## SrO(100) [Fm-3m]/BaO(100) [Fm-3m] junction
r²SCAN+rVV10 with HSE06 band edges results
ΔE_v (SrO relative to BaO): -0.16 eV
ΔE_c (SrO relative to BaO): 1.39 eV

## Ge0.96875Sn0.03125/GaAs on GaAs(110)
HSE06 + SOC results
ΔE_v (Ge0.96875Sn0.03125 relative to GaAs): 0.652 eV
calculated band gap E_g of Ge0.96875Sn0.03125: 0.579 eV
calculated band gap E_g of GaAs: 1.304 eV

## Si(110) [Fd-3m] deposited on CsICl2(01-12) [R-3m]
r²SCAN+rVV10 results
interface separation energy: 1.40 J m-2
smallest cross-interface atomic separation: 2.07 Å
interface dipole potential step ΔV: -1.40 eV

## MnO(100) [Fm-3m] deposited on InGaAs2(100) [P-4m2] [zincblende (110)]
r²SCAN+rVV10 results
interface separation energy: 0.54 J m-2
smallest cross-interface atomic separation: 2.78 Å
interface dipole potential step ΔV: -0.33 eV

## I4/mmm TiAl3(112) on C2/c SnNb2O6(100)
r²SCAN+rVV10 with HSE06 band edges results
remark: this method failed a lab check: a barrier's change between two metals on one substrate
n-type SBH: 0.97 eV
p-type SBH: 1.51 eV

## Ni3Sn4(100) [C2/m]/Sr2Ge(001) [Pnma] interface
r²SCAN+rVV10 with HSE06 band edges results
remark: this method failed a lab check: a barrier's change between two metals on one substrate
n-type SBH: 0.47 eV
p-type SBH: 0.31 eV

## Fm-3m TaC(100) on Pca21 ZrO2(100)
r²SCAN+rVV10 with HSE06 band edges results
remark: this method failed a lab check: a barrier's change between two metals on one substrate
n-type SBH: 1.34 eV
p-type SBH: 4.16 eV

## α-FeSi2/Si(100) contact, with interfacial Ge
r²SCAN with HSE06 band edges results
remark: this method failed its lab check
n-type SBH: 0.70 eV
p-type SBH: 0.41 eV

## ZrNi2Si2/GaN(0001) contact
r²SCAN with HSE06 band edges results
remark: this method failed its lab check
n-type SBH: 0.57 eV
p-type SBH: 2.59 eV

## AlInN2(010) [Pmc21] [wurtzite (10-10)] deposited on YNbO4(010) [C2/c]
r²SCAN+rVV10 results
interface separation energy: 1.37 J m-2
smallest cross-interface atomic separation: 2.15 Å
interface dipole potential step ΔV: -0.07 eV

## Ca3Sr/amorphous Al2O3 interface
DFT-r2SCAN results
remark: a learned potential made the glass
vacuum WF of the gate electrode with the dielectric removed: 2.717 eV

## PdCu on Ga2AsP(001)
DFT-r2SCAN results
interface energy per unit area: 0.17 J m-2